DFT results

[HSE06] cubic Y2O3 in Ia-3, Cu on Y's site, charge +1, spin 1/2, on the Y site with 6 O at a mean 2.28 Å, about C1 symmetry, nucleus: O with 1 Cu at 1.90 Å and 3 Y at 2.29 to 2.41 Å, 3.09 Å from the atom with the most spin: principal ¹⁷O hyperfine value (smallest in size) = 0.77 MHz, principal ¹⁷O hyperfine value (middle in size) = 1.29 MHz, principal ¹⁷O hyperfine value (largest in size) = -9.00 MHz, core-polarization part of the isotropic ¹⁷O hyperfine coupling = 2.74 MHz
[HSE06] monoclinic ZrO2, C_{O}–Nb_{Zr}, charge -2, spin 1/2, on the O site with 4 Zr at a mean 2.21 Å, about C1 symmetry, nucleus: O with 3 Zr at 2.14 to 2.25 Å and 1 Nb at 2.20 Å, 2.2 Å from the atom with the most spin: principal ¹⁷O hyperfine value (smallest in size) = 1.03 MHz, principal ¹⁷O hyperfine value (middle in size) = 3.03 MHz, principal ¹⁷O hyperfine value (largest in size) = -10.1 MHz, core-polarization part of the isotropic ¹⁷O hyperfine coupling = 1.59 MHz
[HSE06] alpha-Al2O3 in R-3c, Mg_{Al}–N_{O}, charge +1, spin 1/2, about C1 symmetry, nucleus: O with 1 N at 1.42 Å, 1 Mg at 1.95 Å and 2 Al at 1.97 to 2.15 Å, 1.42 Å from the atom with the most spin: principal ¹⁷O hyperfine value (smallest in size) = 7.13 MHz, principal ¹⁷O hyperfine value (middle in size) = 10.9 MHz, principal ¹⁷O hyperfine value (largest in size) = -47.6 MHz, core-polarization part of the isotropic ¹⁷O hyperfine coupling = 12.5 MHz
[HSE06] HfZrO4 in Pc, La_{Zr}–Sr_{Hf}, polar orthorhombic phase, Hf and Zr in alternate (001) planes, charge 0, spin 1/2, about C1 symmetry, nucleus: O with 2 Zr at 2.06 to 2.13 Å and 1 Hf at 2.15 Å, 2.75 Å from the atom with the most spin (remark: the defect's images may have set the spin's place): principal ¹⁷O hyperfine value (smallest in size) = 0.38 MHz, principal ¹⁷O hyperfine value (middle in size) = 0.55 MHz, principal ¹⁷O hyperfine value (largest in size) = -12.5 MHz, core-polarization part of the isotropic ¹⁷O hyperfine coupling = 3.54 MHz
[HSE06] anatase TiO2 in I41/amd, Co on Ti's site, charge +2, spin 3/2, about C1 symmetry, nucleus: O with 1 Co at 1.85 Å and 2 Ti at 1.97 Å, 1.85 Å from the atom with the most spin (remark: a lower, rearranged state exists): principal ¹⁷O hyperfine value (smallest in size) = -2.89 MHz, principal ¹⁷O hyperfine value (middle in size) = 3.06 MHz, principal ¹⁷O hyperfine value (largest in size) = -6.17 MHz, core-polarization part of the isotropic ¹⁷O hyperfine coupling = 0.96 MHz
[HSE06] monoclinic HfO2 in P21/c, N on O's site next to Ti on Hf's site, charge 0, spin 1/2, on the O site with 3 Hf at a mean 2.08 Å, about C1 symmetry, nucleus: O with 3 Hf at 2.04 to 2.14 Å, 2.8 Å from the atom with the most spin (remark: this charge is never the stable one): principal ¹⁷O hyperfine value (smallest in size) = -1.98 MHz, principal ¹⁷O hyperfine value (middle in size) = -2.18 MHz, principal ¹⁷O hyperfine value (largest in size) = -14.1 MHz, core-polarization part of the isotropic ¹⁷O hyperfine coupling = 3.17 MHz
[HSE06] alpha-quartz SiO2 in P3_221, Ge_{Si}–S_{O}, charge -1, spin 1/2, about C1 symmetry, nucleus: O with 2 Si at 1.61 Å, 3.42 Å from the atom with the most spin (remark: a lower, rearranged state exists): principal ¹⁷O hyperfine value (smallest in size) = -7.23 MHz, principal ¹⁷O hyperfine value (middle in size) = -7.26 MHz, principal ¹⁷O hyperfine value (largest in size) = -9.78 MHz, core-polarization part of the isotropic ¹⁷O hyperfine coupling = 0.38 MHz
[HSE06] hafnon (HfSiO4), Fe_{Hf}, charge +1, spin 7/2, about C1 symmetry, nucleus: O with 1 Si at 1.69 Å and 1 Fe at 2.12 Å, 2.12 Å from the atom with the most spin: principal ¹⁷O hyperfine value (smallest in size) = -5.55 MHz, principal ¹⁷O hyperfine value (middle in size) = -5.97 MHz, principal ¹⁷O hyperfine value (largest in size) = -45.3 MHz, core-polarization part of the isotropic ¹⁷O hyperfine coupling = 13.6 MHz
[HSE06] β-Ga2O3 in C2/m, In_{Ga}–V_{Ga}, charge -2, spin 1/2, on the Ga site with 4 O at a mean 1.84 Å and the Ga site with 6 O at a mean 2.00 Å, about Cs symmetry, nucleus: O with 4 Ga at 1.87 to 2.10 Å, 2.72 Å from the atom with the most spin, mean of 2 alike: principal ¹⁷O hyperfine value (smallest in size) = 0.71 MHz, principal ¹⁷O hyperfine value (middle in size) = 0.83 MHz, principal ¹⁷O hyperfine value (largest in size) = -14.3 MHz, core-polarization part of the isotropic ¹⁷O hyperfine coupling = 3.93 MHz
[HSE06] tetragonal ZrSiO4 in I4_1/amd, F_{O}–N_{O}, charge +1, spin 1/2, about Cs symmetry, nucleus: O with 1 Si at 1.63 Å and 2 Zr at 2.12 to 2.30 Å, 2.78 Å from the atom with the most spin, mean of 2 alike: principal ¹⁷O hyperfine value (smallest in size) = -5.63 MHz, principal ¹⁷O hyperfine value (middle in size) = -5.76 MHz, principal ¹⁷O hyperfine value (largest in size) = -19.1 MHz, core-polarization part of the isotropic ¹⁷O hyperfine coupling = 3.39 MHz
[HSE06] bixbyite In2O3 in Ia-3, Rh on In's site, charge +2, spin 1, on the In site with 6 O at a mean 2.18 Å, about Ci symmetry, nucleus: O with 4 In at 2.10 to 2.29 Å, 3.99 Å from the atom with the most spin, mean of 2 alike: principal ¹⁷O hyperfine value (smallest in size) = -0.02 MHz, principal ¹⁷O hyperfine value (middle in size) = -2.26 MHz, principal ¹⁷O hyperfine value (largest in size) = -5.80 MHz, core-polarization part of the isotropic ¹⁷O hyperfine coupling = 2.26 MHz
[HSE06] cubic MgO in Fm-3m, N_{O}–Na_{Mg}, charge 0, spin 1, about C2v symmetry, nucleus: O with 6 Mg at 2.09 to 2.15 Å, 2.92 Å from the atom with the most spin, mean of 2 alike: principal ¹⁷O hyperfine value (smallest in size) = 0.42 MHz, principal ¹⁷O hyperfine value (middle in size) = 0.43 MHz, principal ¹⁷O hyperfine value (largest in size) = -13.8 MHz, core-polarization part of the isotropic ¹⁷O hyperfine coupling = 3.75 MHz